Calculated properties

amorphous InGaZnO4 with a low mass density of 5.24 g cm⁻³, O atom (bonded to 3 In; 3.80 Å from the defect) at interstitial H (charge -1; as a hydroxyl; nearest metals Zn at 2.4 Å, Ga at 2.6 Å, In at 2.6 Å, In at 2.7 Å and Ga at 2.9 Å) by LAK on r²SCAN geometries (remark: such values missed their lab check; a learned potential made the glass; metals trap two of the electrons, and in HSE06 such forms are almost never as stable as charge +1) -> ¹⁷O quadrupolar coupling constant C_Q -2.59 MHz